DFT results

Cs4Au(110) slab [Cmmm, #65] by r2SCAN+rVV10 => workfunction 2.20 eV
MAX-phase V2GaN(10-13) slab by r2SCAN => workfunction 4.17 eV
Hf2Cu2Ga3(112) slab [Cmcm, #63] by r2SCAN => workfunction 4.47 eV
A15 V3As(310) slab by r2SCAN => workfunction 4.01 eV